{"compound": "acetic acid adsorbed on amorphous SiO2 with 4.1 Si-CH3 per nm²", "system": "coverage 0.69 per nm², intact", "method": "rev-vdW-DF2//r2SCAN+rVV10", "remark": "not checked against measurements; one small patch, and a learned potential made the glass; at best metastable, as a reacted form is lower in r2SCAN+rVV10", "ΔE_ads (negative means binding) [eV]": -0.54}
{"compound": "InGaZnO4 (amorphous, low density, 5.53 g/cm³)", "system": "In atom (with a share of the trapped electrons; neighbours O at 2.18, 2.19, 2.20 and 2.22 Å; nearest metal In at 2.85 Å; 2.13 Å from the defect) at an O vacancy holding one H (charge -1; as H on metal; the missing O was bonded to 2 In and 1 Ga; nearest metals In at 1.9 Å, Ga at 1.9 Å, In at 2.1 Å, Zn at 3.9 Å and Zn at 3.9 Å)", "method": "LAK on r2SCAN geometries", "remark": "such values missed their lab check, which had only other elements; a learned potential made the glass; metals trap two of the electrons, and in HSE06 such forms are almost never as stable as charge +1", "C_Q(¹¹⁵In) [MHz]": -244, "quadrupole asymmetry parameter η": 0.84}